Simulation summary

Calculations on NpI4 (space group C2/c) with r²SCAN+rVV10 yield an E_f of -1.1 eV per atom. Calculations on MnCo5 (space group Cmmm) with r²SCAN yield an E_f of -0.1 eV per atom. With r²SCAN+U, we obtain for CsCeF4 (space group Pnma) an E_f of -4.0 eV per atom. Calculations on the Rh-In-Sn compound Rh2InSn (space group I4/mmm) with r²SCAN yield an E_f of -0.4 eV per atom. Calculations on Co2TaSe3 (space group P21/m) with r²SCAN+rVV10 yield an E_f of -0.5 eV per atom. With r²SCAN, we obtain for Ti2TaPd8 (space group C2/m) an E_f of -0.5 eV per atom. Calculations on Co5V2O8(OH)4 (space group C2/m) with r²SCAN+U yield an E_f of -1.6 eV per atom. Calculations on barium palladium phosphide (BaPd8P4) (space group I4/m) with r²SCAN yield an E_f of -0.7 eV per atom.